Crystal  System  Theory  Remark  Closest Cl–W contact distance to the surface [Å]  Maximum Cl–W bond distance to the substrate [Å]  Height above the topmost non-hydrogen atom of the adsorbate-free surface [Å]
clean W(110)  Cl atom (bonded to 3 W of the surface; one of 3 alike) of reacted Si(nPr)Cl3 (split into C3H7Si (on W) and 3 × Cl (on W)), coverage 0.88 per nm²  r2SCAN+rVV10  other products may be lower  2.49  2.59  1.9